Calculated properties

At the r²SCAN+rVV10 level, P21/c MoO2(10-1) on Pm-3m VRh3(110) shows a work of separation of 2.36 J/m², a minimum interfacial distance of 1.77 Å and a work function difference (MoO$_{2}$ minus VRh$_{3}$) of 1.98 eV.

According to r²SCAN+rVV10, 1L-SbI$_{3}$/1L-MoTe$_{2}$ has an interlayer binding energy of 12.5 meV/Å², a van der Waals gap of 3.84 Å and an interface dipole potential step of -0.00808 eV.

According to HSE06 + spin-orbit coupling, CdS$_{0.625}$Se$_{0.375}$/MgS$_{0.3125}$Te$_{0.6875}$ grown on ZnTe(001) has a conduction band discontinuity ΔE$_{c}$ (positive if higher in MgS$_{0.3125}$Te$_{0.6875}$) of 1.48 eV, a valence band discontinuity ΔE$_{v}$ (positive if higher in CdS$_{0.625}$Se$_{0.375}$) of -0.463 eV, a calculated E$_{g}$(CdS$_{0.625}$Se$_{0.375}$) of 1.67 eV and a calculated E$_{g}$(MgS$_{0.3125}$Te$_{0.6875}$) of 2.69 eV.

According to r²SCAN+rVV10, cubic Cu$_{3}$VS$_{4}$ (110) covered by cubic NaCl (110), coincidence cell 2 has a work of separation of 0.686 J/m², a minimum interfacial distance of 2.20 Å and an interfacial dipole energy of -0.382 eV.

At the r²SCAN level, amorphous Al0.5P0.5O1.45N0.36 on GaN (remark: a learned potential made the glass) shows a density of the insulating layer of 2.32 g/cc and an ε$_{inf}$ (insulator) of 2.40.

At the r²SCAN+rVV10 level, hexagonal Nb$_{4}$AlC$_{3}$ (0001) covered by tetragonal Pt$_{3}$Ge (101) shows a work of separation of 4.82 J/m², a minimum interfacial distance of 2.75 Å and a work function difference (Pt$_{3}$Ge minus Nb$_{4}$AlC$_{3}$) of 0.847 eV.

According to r²SCAN+rVV10, cubic HfO$_{2}$ (110) covered by tetragonal HfSiS (001), coincidence cell 2 has a minimum interfacial distance of 2.99 Å and an interfacial dipole energy of -0.238 eV.

According to r²SCAN+rVV10, hexagonal WC (11$\bar{2}$0) covered by cubic Ba$_{3}$SnO (111), coincidence cell 2 has a work of separation of 2.22 J/m², a minimum interfacial distance of 2.32 Å and a work function difference (Ba$_{3}$SnO minus WC) of -2.21 eV.

According to r²SCAN+rVV10 with HSE06 band edges, hexagonal AlB$_{2}$ (10$\bar{1}$2) deposited on tetragonal Cu$_{2}$HgSiTe$_{4}$ (001) (remark: this method failed a lab check: a barrier's change between two metals on one substrate) has an n-type Schottky barrier of 0.0107 eV and a p-type Schottky barrier of 0.683 eV.

At the r²SCAN+rVV10 level, Fm-3m Al(111) on Pbcn MgNb2O6(010) shows a minimum interfacial distance of 1.83 Å and an interfacial dipole energy of 0.221 eV.

According to r²SCAN, Sc$_{5}$ZrN$_{4}$ (C2/m, monoclinic) has a modulus of rigidity of 108 GPa and a modulus of elasticity of 262 GPa.

At the r²SCAN+rVV10 level, Cd2Ge2As3N (C2) (partner: MgO(001), face: (0 0 1)) shows a work of adhesion W$_{ad}$ on MgO(001) (r2SCAN+rVV10) of 0.45 J/m² and a wetting ratio with the (001) surface of MgO calculated using r2SCAN with rVV10 nonlocal correlation of 0.24.